Simulation summary

[HSE06] anatase TiO2 (I41/amd), Li on Ti's site (remark: this charge state isn't settled): nearest-neighbor Li-O distance (charge state -3) = 2.02 Å, lithium displacement from the lattice site in the -3 charge state = 0.01 Å
[scalar-relativistic CCSD(T)] an isolated pair of neutral Sr and W atoms, lowest electronic state found, spin-unrestricted (remark: unlike r2SCAN's): N↑ − N↓ at 1.5 Å separation = 2, N↑ − N↓ at 1.6 Å separation = 2, N↑ − N↓ at 1.8 Å separation = 2, N↑ − N↓ at 2 Å separation = 2, N↑ − N↓ at 2.4 Å separation = 6
[r2SCAN+rVV10] Sb on In's site beside a vacancy of Se in free-standing monolayer InSe (remark: a lower bound, as the guest's own compounds aren't counted; not checked against measurements): defect formation energy in the neutral charge state, In-rich limit, elemental solid Sb reference = 2.18 eV, defect formation energy in the neutral charge state, Se-rich limit, elemental solid Sb reference = 2.18 eV
[HSE06] an interstitial O2 molecule in amorphous InGaZnO4 of low density (5.24 g/cm³), at a site beside a void where it rests at charge 0 as a triplet O2 molecule, with O bonded to no metal, and O bonded to no metal, Fermi level at the conduction band minimum, against O2 gas (remark: a learned potential made the glass; not checked against measurements, and a related check on crystals missed; without dispersion; one site in one model): formation energy in charge state 0 = 0.05 eV
[HSE06-D3(BJ)//r2SCAN+rVV10] α-cristobalite SiO2(101) surface with 2.4 trimethylsiloxy groups/nm² and 2.4 OH/nm², etch step (*O)Si(CH3)3 + HBr(g) → (*O)SiBr(CH3)2 + CH4(g) (HBr replacing CH3), in-plane supercell area: 1.63 nm2 (remark: not checked against measurements): adsorption energy of the unreacted molecule (negative = exothermic) = -0.37 eV, energy change of reaction, separated reactants to products after desorption = -1.14 eV, energy of the separated products relative to the separated reactants, at the most favourable site found = -1.28 eV, reaction energy with products still adsorbed, relative to the separated reactants = -1.33 eV, ΔE_des of the gaseous product = 0.20 eV
[rev-vdW-DF2] incoming H atom adsorbed on Ir(211) with 3.7 N per nm² already on the surface, periodic surface cell of 1.09 square nanometres: net QTAIM charge on the adsorbate = -0.10 e, work function shift upon adsorption = -0.09 eV, largest harmonic frequency of the adsorbed species = 1574 cm⁻¹
[ωB97M-V without VV10//ωB97X-D3(BJ)] gaseous HfCpCl3, name: trichloro(cyclopentadienyl)hafnium: total dipole moment = 4.24 D
[B2GP-PLYP-D3(BJ)//ωB97X-D3(BJ)] gas-phase dissociative ionization e⁻ + SiH2(OMe2) → SiH(OMe2) + H⁺ + 2 e⁻ (remark: not checked against measurements): thermochemical threshold Eth(0 K) = 16.80 eV
[ωB97M-V//ωB97X-D3(BJ)] gaseous SiCl2(thf), name: dichloro(tetrahydrofuran)silicon: silicon 3p content of the orbital containing the added electron in the fragmented negative ion = 84 %, chlorine 3p content of the orbital containing the added electron in the fragmented negative ion = 13 %, rms radius of the added electron's orbital after fragmentation of the anion = 1.9 Å
[r2SCAN+rVV10 on rescaled rev-vdW-DF2 geometries] outward migration of boron at Rh(111), from the preferred subsurface site in the top 2.15 Å to the preferred adsorption site, at 1.8 B atoms per nm² (remark: not checked against measurements; the slab may have a lower magnetic state): effective barrier for the overall process, ZPE not included = 1.53 eV
[r2SCAN molecular dynamics] clean (111) surface of platinum, one impact of a neutral 4 eV Xe atom, snapshot at maximum force on the projectile, 45° off normal, 0 K slab, initial line of flight 0.88 and 1.29 Å from two outermost-layer Pt atoms (remark: one trajectory, not a mean): force acting on the projectile = 7.1 eV/Å, projectile–Pt nearest-neighbor distance = 2.29 Å, projectile depth d below the host's uppermost atom (d < 0 above it) = -1.99 Å, projectile kinetic energy Ek = 1.65 eV
[PBEsol on r2SCAN geometries] Si2W (I4/mmm), Pt_i center (remark: not checked against measurements; may not be converged with the cell's size): dissolution energy of Pt, referenced to bulk Pt = 4.18 eV
[transition-state theory on optB88-vdW//r2SCAN+rVV10] clean tungsten (110) surface, MoCl5 adsorbed on a full inhibitor layer of 3-hexyne (bound by hexyne → C6H9* + ½ H2; 3.4 per nm²), in-plane cell area 1.48 nm², pressure of the gas 10 Pa (remark: not checked against measurements; each molecule is taken to wait as the bound ion; the adsorbed precursor is ionized, so this holds only at about one per cell; with estimated vibrations): log₁₀ of the equilibrium fractional surface coverage of the undissociated molecule at 400 °C, reactions excluded = -2.9
[r2SCAN] monoclinic Ga2O3, Ag_Ga center, lowest-energy configuration for each charge state (remark: the supercell may bias an open shell's anisotropy; not checked against measurements): P_min (q = +1, EF at VBM), lowest principal value of the elastic dipole tensor Pij (P > 0 for expansion) = 2.8 eV, second-largest principal value of the elastic dipole tensor Pij at q = +1 with the Fermi level at the valence band edge (positive sign for expansion) = 5.4 eV, largest elastic dipole eigenvalue at charge +1, Fermi energy at the valence-band maximum (positive if the lattice expands) = 9.9 eV
[r2SCAN+rVV10] hydrogen-covered Si0.75Ge0.25 (001) surface with 2×1 periodicity, apart from the reaction site, with in-plane lattice constrained to silicon (ε = −1.0%), reaction Cl* + H* → HCl(g) (recombinative desorption) at the two atoms of one dimer (Si-Cl and Si-H), 2.36 nm² simulation cell (remark: this method missed its lab check on barriers; one random arrangement of the alloy; the saddle may be that of another motion): activation energy barrier (Ea) = 2.81 eV, reverse barrier from the adsorbed products = 0.01 eV, maximum uphill energy along the full pathway through desorption, from any state to any later one = 3.04 eV
[scalar-relativistic LDA] pair of neutral V and Rb atoms in vacuum, lowest state identified, spin-unrestricted SCF (remark: unlike r2SCAN's): N↑ − N↓ at 2 Å separation = 4, N↑ − N↓ at 2.2 Å separation = 4, N↑ − N↓ at 2.4 Å separation = 4
[r2SCAN] Zr vacancy on Si-terminated C49 ZrSi2(130), unreconstructed surface, lowest-energy termination (remark: not checked against measurements; its lowest form is Si vacancy plus Zr vacancy plus Si adatom; a lower path may exist; a lower form of the defect may exist; this ideal face wouldn't be stable in equilibrium): harmonic TST attempt frequency for the [001] hop = 98 THz, ν_imag at the saddle point (magnitude), along [001] = 1.2 THz
[r2SCAN-D4//ωB97X-D3(BJ)] reaction Sc(NCO)3(g) → Sc(NCO)2(g) + NCO(g) (remark: not checked against measurements): dissociation energy at 0 K = 5.20 eV
[optB88-vdW//rev-vdW-DF2] Si-terminated PtSi(011) slab (axes b < a < c) carrying adsorbed SiCl3 (remark: the same calculation in rev-vdW-DF2 missed its lab check): formation energy relative to HCl(g), SiH4(g) and H2(g) = -3.63 eV
[LAK on r2SCAN geometries] GaAs (F-43m) with Bi on 1.56% of the As sites (3.4×10²⁰ cm⁻³), periodic array of neutral dopants, at the undoped r2SCAN lattice, no spin-orbit coupling (remark: not checked against measurements): CB velocity ratio (doped/undoped, corrected for zone folding, at the EF expected for 1 e⁻ per dopant) = 1, unfolded conduction band (CB) weight at the Fermi level for an electron density equal to the dopant density = 99 %, Bi character of the conduction band at the Fermi level corresponding to one electron per dopant = 0.4 %, host CB weight on the substitution site before doping (at EF for one electron per dopant) = 0.6 %
[HSE06 on r2SCAN+rVV10 geometries] monoclinic (P21/c) Hf0.5Zr0.5O2 with La on 12.5% of the cation sites and compensating vacancies on 3.12% of the O sites, clamped to the polar phase's (001) plane at +2% biaxial strain, in its own lowest orientation, one quasi-random Hf14Zr14La4O62 cell (remark: not checked against measurements): calculated band-gap energy (counting any defect levels) = 5.17 eV
[B2GP-PLYP-D3(BJ)//ωB97X-D3(BJ)] the gas-phase ion-pair formation e⁻ + HfF4(OH2) → HfF3(OH2)⁺ + F⁻ + e⁻ (remark: not checked against measurements): thermochemical threshold Eth(0 K) = 9.78 eV
[HSE06 + one-dimensional multiphonon theory] 4H-SiC (P63mc), interstitial H, net spin 1 μB at charge 0 and 0 μB at charge -1, in a metastable form at charge -1 (remark: one charge is never the lowest (negative U); other routes probably dominate; such values missed their lab check badly, and real capture can be far faster): σp (direct multiphonon, 300 K, q = -1) = 3.8e-19 cm², σp (direct multiphonon, 150 K, q = -1) = 6.3e-19 cm², σp (direct multiphonon, 450 K, q = -1) = 3.4e-19 cm², direct multiphonon hole capture coefficient at 300 K for the defect in charge state -1 = 3.5e-12 cm³/s, activation energy of the hole capture cross section near 300 K for charge state -1 = -0.01 eV
[ωB97M-V//ωB97X-D3(BJ)] ZrO(OH)⁻(g) → ZrO(g) + OH⁻(g) (remark: not checked against measurements; a ground state's spin is unsure; spin-contaminated): dissociation energy at 0 K = 4.62 eV